Calculated properties

DFT (r2SCAN) predicts that L12 Fe3Pt in Pm-3m (+1% biaxial strain in the (111) plane, other dimensions held) (remark: doubtful: the average over energy may be far from the value at the Fermi level itself, and can even change the other way) has a density of states within about 0.2 eV of the Fermi level of 0.926 states/eV per atom. DFT (r2SCAN) predicts that Sn3SiC in Ima2 (at 2 GPa) (remark: doubtful) has a density of states within about 0.2 eV of the Fermi level of 0.285 states/eV per atom.